Simulation summary

gas-phase ligand-exchange reaction MoO2I2 + BCl3 → MoO2ClI + BCl2I
functional: ωB97M-V//ωB97X-D3(BJ)
remark: not checked against measurements; a lower saddle may exist
transition-state enthalpy at 298 K (relative to the separated reactants, singlet path, step 1 of 2): 38.5 kJ/mol

one Ag interstitial in phosphorus-doped silica glass with one P per eight Si, charge q = +1, average of all cells
functional: r2SCAN
remark: not checked against measurements; the glass is a bond-switching model
barrier to migrate 10 Å from its lowest site: 1.11 eV

parallel bilayer of GaSe-type AlTe midway between AbbA BccB and AbbA CaaC stacking, stacking notation starts at the bottom, capitals mark anions
functional: HSE06-D3(BJ) on r2SCAN+rVV10 geometries
remark: not checked against measurements; sensitive to the layer spacing, which this method didn't relax
energy relative to AbbA BccB stacking: 28.04 meV per unit cell

bare Ta(110), N atom (in C6H18HfN3; bonded to 2 C and Hf, and to Ta of the surface; one of 2 alike) of the adsorbed product of the step Hf(NMe2)4 → Hf(NMe2)3* + NMe2*, coverage 0.81 per nm²
functional: r2SCAN+rVV10
remark: the product may have lower forms
bond length N-C: 1.48 Å
bond length N-Hf: 2.16 Å
bond length N-Ta (to the surface): 2.30 Å
height above the adsorbate-free surface's top heavy atom: 2.6 Å

diamond cubic Si in Fd-3m, S on Si's site next to interstitial C, charge +1, Cs symmetry
functional: r2SCAN
bond length C-S (at the defect, 64-site cell, one k-point): 1.738 Å
net spin moment: 1 μB

reaction Hf(N(CH3)2)3Cp(NH)* → Hf(N(CH3)2)3(Cp)* + NH* on Hf/N-terminated HfN(100)
functional: RPBE//rev-vdW-DF2
remark: this method puts whole depositions too far uphill
reaction energy (each species adsorbed separately): 1.81 eV

amorphous indium gallium zinc oxide with an atomic ratio of In:Ga:Zn = 2:1:2, O atom (bonded to 1 In and 3 Zn; 2.88 Å from the defect) at interstitial H (charge +1; as a hydroxyl; nearest metals Zn at 2.5 Å, Ga at 2.5 Å, Zn at 2.5 Å, In at 2.7 Å and In at 2.7 Å)
functional: LAK on r2SCAN geometries
remark: such values missed their lab check; a learned potential made the glass; includes a lasting rearrangement of the glass
quadrupole coupling C_Q of ¹⁷O: -2.19 MHz

bare TiN(100), N atom (in C2H6N; bonded to 2 C, and to 2 Ti of the surface) of the adsorbed product of the step Hf(NMe2)3* → Hf(NMe2)2* + NMe2* (earlier: Hf(NMe2)4 dissociates at its bond to NMe2), coverage 0.86 per nm²
functional: r2SCAN ΔSCF on r2SCAN+rVV10 geometries
remark: not checked against measurements; the program warned about the relaxation's electronic state; the product may have lower forms
core-level N 1s binding-energy shift (relative to N bonded to 2 C and Hf in gaseous Hf(NMe2)4, after adding the adsorbate-free surface's work function): -2.41 eV
initial-state part of the N 1s shift (relative to N bonded to 2 C and Hf in gaseous Hf(NMe2)4, after adding the adsorbate-free surface's work function): -0.10 eV
final-state (screening) part of the N 1s shift (relative to N bonded to 2 C and Hf in gaseous Hf(NMe2)4, after adding the adsorbate-free surface's work function): -2.31 eV

bare β-Mo2N(001), ordered monolayer of the thiol C6H6S (R-SH → RS* + ½ H2, R = phenyl), 3.69 molecules/nm², 2 per cell
functional: r2SCAN+rVV10 on rev-vdW-DF2 geometries
remark: this kind of calculation missed its lab check; r2SCAN+rVV10's magnetism here may be an artefact; such changes were mostly too negative; a ring has leant over, and binds through its carbons
change in work function on coating: -0.78 eV

first transition state (TS1) for breaking the Si-N bond of the Si3N4 model cluster SiF3-NHSiH3 with HF in water, 4 further explicit waters, etchant at 1 mol/L, associative path; at this point: Si-F forms and H transfer
functional: B3LYP-D4/C-PCM
Si-N distance (bond to the leaving group): 1.673 Å
magnitude of the imaginary frequency: 108 cm-1
Si-F distance (forming bond): 2.458 Å
angle between the forming bond and the bond to the leaving group: 80 degrees

ZrF4 (amorphous), reaction Zr(acac)2* + F* + Hacac(g) → Zr(acac)3* + HF(g) at a top Zr atom (originally bonded to 6 F), 1.39 nm² surface cell
functional: rev-vdW-DF2//r2SCAN+rVV10
remark: not checked against measurements; a state may be metastable; crowded by its periodic images; one site of one small amorphous model
reaction energy of the ligand's uptake: 0.80 eV

monoclinic O2Zr in P21/c, defect pair of a Ge atom occupying a Zr lattice site and an Al atom occupying a Zr lattice site, charge 0, spin 1/2, about C1 symmetry, nucleus: Zr with 7 O at 2.03 to 2.29 Å, 2.21 Å from the atom with the most spin
functional: PBEsol on HSE06 geometries
remark: a lower, rearranged state exists; the isotropic part is numerically unsure by about 3 MHz; the isotropic part lacks core polarization
isotropic ⁹¹Zr hyperfine coupling a: 3.08 MHz

indium aluminum phosphide (InAl3P4) in P-43m, Li atom occupying an In lattice site, chemically ordered alloy
functional: HSE06
highest stable charge: 0.00 e
lowest stable charge: -2 e

monoclinic HfO2, defect pair of a Ta atom occupying a Hf lattice site and a S atom occupying an O lattice site, charge 0, spin 1/2, on the O site with 3 Hf at a mean 2.08 Å, about C1 symmetry, nucleus: O with 1 Ta at 2.11 Å and 3 Hf at 2.15 to 2.24 Å, 2.11 Å from the atom with the most spin
functional: DD-PBE0 on HSE06 geometries
isotropic ¹⁷O hyperfine coupling a: -0.53 MHz
axial ¹⁷O hyperfine coupling b (A∥ = a + 2b): -3.05 MHz
quadrupole coupling eQVzz/h of ¹⁷O: 0.97 MHz
net spin on the atom (in its Voronoi cell): 0.028 electrons

wurtzite AlN in P63mc, Cr on Al's site, charge +1, spin 1, about C3v symmetry, nucleus: Cr with 4 N at 1.86 to 1.89 Å, part of the defect and with the most spin
functional: HSE06
net spin on the atom (in its Voronoi cell): 2.002 electrons
net s spin on the atom (in its PAW sphere): 0.020 electrons
net p spin on the atom (in its PAW sphere): 0.002 electrons
net d spin on the atom (in its PAW sphere): 1.985 electrons

initially bare 4H-SiC(11-20), after adsorbing 11.2 F per nm², reaction F(g) → F(surface), 1.07 nm² cell
functional: r2SCAN+rVV10
remark: this method missed its lab check on metals; a rebuilt layer, which a real surface needn't reach
mean reaction energy (from zero up to this coverage): -5.47 eV

Zn at the Σ13 (510)[001] symmetric tilt grain boundary in fcc Cu, substituting for Cu, 1.02 solute atoms per nm²
functional: r2SCAN + Landauer transport
remark: this method missed its lab check on pure metals' clean boundaries; may not be converged
specific resistance added to the clean boundary's: -0.005 fΩ m²
specific resistance: 0.107 fΩ m²
mean electron reflection probability: 10.8 %
Landauer conductance per area: 1.007 ×10¹⁵ S/m²

monoclinic Ga2O3, Co atom occupying a Ga lattice site, Ga site in a shell of 6 O, mean radius 2.00 Å, charge states 0 and -1 with net moments of 2 μB and 3 μB respectively, the 0 state being metastable
functional: r2SCAN + one-dimensional multiphonon theory with HSE06 coupling
remark: a lower electronic state was found; other routes probably dominate; depends on where the coupling is taken; such values missed their lab check badly, and real capture can be far faster
direct multiphonon capture cross-section at 300 K (electron capture at charge 0): 1.4e-17 cm²

bare GaN(10-10), reaction AlMe3 → AlMe2* + Me* (dissociative adsorption), 0.99 nm² supercell
functional: HSE06-D3(BJ)//r2SCAN+rVV10
calculated gap of the thin slab with its surface states (before the step): 2.82 eV
highest occupied level of the slab (before the step, relative to vacuum): -6.30 eV
lowest unoccupied level of the slab (before the step, relative to vacuum): -3.49 eV
calculated gap of the thin slab with its surface states (with the products adsorbed): 2.89 eV

gas-phase reaction MoCl4(NCMe)2 + H2 → MoHCl3(NCMe)2 + HCl, NCMe: acetonitrile
functional: ωB97M-V//PBE0-D3(BJ)
remark: not checked against measurements
Gibbs energy of reaction at 700 K and 1 bar: 65 kJ/mol

amorphous Ga-Zn oxide (Ga:Zn = 1:1), O atom (bonded to 2 Ga and 1 Zn; 3.73 Å from the defect) at an O vacancy (charge 0; the missing O was bonded to 2 Ga and 1 Zn; nearest metals Ga at 1.5 Å, Ga at 1.7 Å, Zn at 2.5 Å, Ga at 3.5 Å and Ga at 3.8 Å)
functional: r2SCAN
remark: not checked against measurements; a learned potential made the glass; with the core hole its sign may differ
initial-state O 1s binding-energy shift (relative to its element's mean in the defect-free film): 0.21 eV
initial-state O 1s binding-energy shift (relative to the same atom without the defect): 0.13 eV

Ru(0001), with a quarter layer of O in hcp hollows (2×2), Br atom (bonded to Ti, and to 2 Ru of the surface; Br-Ti 2.86 Å, Br-surface Ru 2.61 to 2.62 Å) of intact adsorbed TiBr4, coverage 0.99 per nm²
functional: RPBE ΔSCF on r2SCAN+rVV10 geometries
remark: not checked against measurements; partly dissociated, with a bond stretched by over 18%; at best metastable, as a reacted form is lower; a bond of the surface opens
core-level Br 3d5/2 binding-energy shift (relative to Br bonded to Ti in gaseous TiBr4, after adding the adsorbate-free surface's work function): -1.87 eV

Li_Cu in a-Cu50Zr50, arithmetic mean over sites
functional: RPBE on r2SCAN geometries
remark: not checked against measurements; a learned potential made the glass; only 1 site gave a value; sites were chosen for an easy hop of the host's atom
binding energy to a neighbouring Cu vacancy (positive if they attract): 0.08 eV

MoOCl3 adsorbed on Mo(110) already carrying 7.1 CH3 adsorbates per square nanometre, surface cell area 1.12 nm²
functional: rev-vdW-DF2
remark: the layer rearranges into a higher form than its reference, and a lower one may exist
shortest bond from adsorbate Mo to surface Mo: 2.52 Å
shortest bond from adsorbate Cl to surface Mo: 2.56 Å
shortest bond from adsorbate O to surface Mo: 2.06 Å
longest Mo-Cl bond length within the adsorbate: 2.55 Å
Mo-O bond length within the adsorbate: 2.15 Å